formula; symmetry; system; method; result
Hf2CN4; P-3m1; -; r²SCAN+rVV10; calculated band gap 2.8 eV
Zr5O2N; C2/c; F in an interstitial position; r2SCAN; "binding energy of one added F atom 3.73 eV; volume that one added F atom takes up 8.3 Å³; change of the cell's net moment with one F atom added 0.00 μB"